DFT results

1. single As dopant replacing a host atom 4.6 Å under the Pt(111) surface: BEEF-vdW on rescaled rev-vdW-DF2 geometries (remark: the same calculation in rev-vdW-DF2 missed its lab check on pure metals) ΔE for host + AsH₃(g) → host with As in place of one Pt + 3/2 H₂(g) + Pt(s) -0.86 eV
2. reaction of the HF₂⁻ anion with SiH₂(OH)–SnH₃ (model compound for SiGeSn) that cleaves the Si–Sn linkage in water, 1 M etchant, +3 explicit H2O, direct reaction, no adduct formed: DLPNO-CCSD(T)/CBS//B3LYP-D4 plus ωB97M-V/SMD solvation (remark: this method missed its lab check; the change with temperature is unreliable) log10 of the per-bond transition state theory rate in s⁻¹ at 80 °C in 1 M etchant 1.2